Calculated properties

Hf(NH3)Cp2 adsorbed on Hf/N-terminated HfN(100) was studied in rev-vdW-DF2 (remark: some starts fell apart, so it may be short-lived), where its intramolecular Hf–N bond length of the adsorbed species equals 2.40 angstrom.